According to r²SCAN, MnIr₈ [I4/mmm, #139] has an intermediate-to-maximum principal plasma frequency ratio of 0.96, an integrated solar absorptance A_sol of an optically flat surface of 24 %, a luminous transmittance in daylight (10 nm film) of 9 %, a Q_LSP (−ε′/ε″) at 250 nm of 1.27, a reflectivity at 250 nm of 70 % and a reflectance difference between polarizations at 250 nm of 1 points.
At the PBEsol level, the (10-12) surface of Cr2AlC MAX phase [P63/mmc] (no spin) shows a work function Φ of 4.1 eV.
According to r²SCAN, TaNi₂Te₂ [Pnma, #62] has a width of the energy window where the principal components of Re ε differ in sign of 0.08 eV, a metric chroma (C*) of 2, a CIE L* of 74, a CIELAB a* of 1, a color coordinate b* of 2 and a minimum ħω_p over polarizations of 0.55 eV.
According to r²SCAN+rVV10, GaAl₄Sb₅ [Imm2, #44] has a κ_lat along the a axis at 300 K from the phonon Boltzmann equation in r2SCAN of 41.83 W/m-K, a κph(300 K) parallel to b from the Peierls–Boltzmann equation at the r²SCAN level of 32.62 W/m-K, a lattice thermal conductivity along [001] at 300 K obtained by solving the BTE with r2SCAN force constants of 36.63 W/m-K, a Λ50 at 300 K (phonon BTE, r2SCAN) of 757.1 nm, an isotropic average of the lattice thermal conductivity tensor at 300 K without isotopic disorder (phonon Boltzmann equation, r2SCAN meta-GGA) of 37.75 W/m-K and a fractional four-phonon contribution to the inverse lifetime of heat-carrying phonons at 300 K from Boltzmann transport theory at the r2SCAN level of 16.0 %.
According to a fit to the RPA's screening (on r²SCAN's bands), RbSbTeO6 [Imma] has an inverse screening length of 1.36 Å⁻¹.
At the Boltzmann equation in r²SCAN+rVV10, with Hg's mass set to 112.4 level, HgZnSi₂As₄ [I4̄, #82] (temperature: 300, mass of: Hg, mass: 112.4) shows a Tr(κph)/3 at T = 300 K from the phonon Boltzmann equation at the r2SCAN level, with one atomic species assigned a different mass of 6.27 W/m-K, a phonon thermal conductivity κph in the highest-κ direction at 300 K, from the Boltzmann equation with r2SCAN and a modified mass for one element of 6.78 W/m-K, a minimum over directions of the lattice thermal conductivity κl at 300 K from r2SCAN Boltzmann transport with mass substitution on one element of 5.25 W/m-K, a ratio of maximum to minimum directional lattice thermal conductivity at 300 K from the Boltzmann transport equation with r2SCAN and an altered atomic mass for one element of 1.29, a direction-averaged κL at 300 K without isotope scattering (r2SCAN phonon BTE, modified atomic mass for one element) of 6.39 W/m-K and a mean phonon Γ/ω at 300 K (r2SCAN BTE, atomic mass of one species altered) of 1.03 %.
At the r²SCAN level, Rb₄BaF₅ [I4/m, #87] shows a transport spin polarization (negative if minority spins dominate) of 0.00 %, a smallest unscreened plasma frequency for any polarisation direction of 0.75 eV, a largest plasma energy ħω_p along any direction of 2.05 eV, a product of bulk resistivity and electron mean free path of 107.1 10⁻¹⁶ Ω m², a ρλ along the best axis of 46.4 10⁻¹⁶ Ω m² and a product of bulk resistivity and mean free path along the least favourable axis of 309.9 10⁻¹⁶ Ω m².
According to r²SCAN, AgAlSnSe4 [I-4] has a cell volume per atom of 27 Å³ per atom.
At the r²SCAN+rVV10 level, SrGeSe2 [Pmc21] shows a κ_lat along the a axis at 300 K from the phonon Boltzmann equation in r2SCAN of 3.02 W/m-K, a κph(300 K) parallel to b from the Peierls–Boltzmann equation at the r²SCAN level of 2.28 W/m-K, a lattice thermal conductivity along [001] at 300 K obtained by solving the BTE with r2SCAN force constants of 1.57 W/m-K, a Λ50 at 300 K (phonon BTE, r2SCAN) of 12.2 nm, an isotropic average of the lattice thermal conductivity tensor at 300 K without isotopic disorder (phonon Boltzmann equation, r2SCAN meta-GGA) of 2.33 W/m-K and a fractional four-phonon contribution to the inverse lifetime of heat-carrying phonons at 300 K from Boltzmann transport theory at the r2SCAN level of 7.1 %.
According to HSE06, AgZnInTe3 [Cm] has a largest principal value of the lattice thermal conductivity tensor at 300 K (HSE06, phonon BTE) of 3.28 W/m-K and a HSE06 gain in phonon thermal conductivity at 300 K on removing isotope scattering of 0.63 %.
At the r²SCAN level, Hg₃CdTe₄ [P4̄3m, #215] shows a shear modulus of elasticity of 14 GPa and an elastic modulus of 37 GPa.
At the r²SCAN level, the (10-14) surface of Sr2Zn7 [R-3m] shows a surface energy σ of 0.8 J/m^2.
According to evGW0, Na₂NiO₂ [Cmc2₁, #36] has a calculated band gap Eg of 3.8 eV.
At the a thermal average over PBEsol's bands (fitted to HSE06's) level, chalcopyrite silver thioaluminate shows an electron conductivity effective mass (HSE06) of 0.253 m₀.
According to r²SCAN, the (310) surface of Zr3Al2N [P4132] has a work function Φ of 3.8 eV.
At the r²SCAN+DMFT at 600 K with a fixed double counting and no 4f levels on trivalent Ce level, CeFe₂Al₈ [Pbam, #55] shows an absorption coefficient at a wavelength of 5000 nm from dynamical mean-field theory of 19.9 per μm, a calculated paramagnetic-state gap in the dynamical mean-field theory calculation of optical properties of 0.0 eV, a DMFT optical spectral weight below 0.5 eV relative to band theory of 97 %, a reflectance at a wavelength of 5000 nm from dynamical mean-field theory of 77 % and a solar-weighted absorptance of a smooth, flat surface from dynamical mean-field theory of 43.7 %.